Simulation summary

With r2SCAN-D4//PBE0-D3(BJ), we obtain for the gas-phase reaction HfMe4 + NH3 → HfMe3(NH2) + CH4 (remark: not checked against measurements) a ΔH_rxn at 298 K of -117.4 kJ mol⁻¹.
With rev-vdW-DF2//PBE0-D3(BJ), we obtain for the gas-phase reaction SiCl2(CH3)2 → SiCl2(CH2)(CH3) + H (remark: not checked against measurements) a Δ_rH(298 K) of 426.4 kJ mol⁻¹.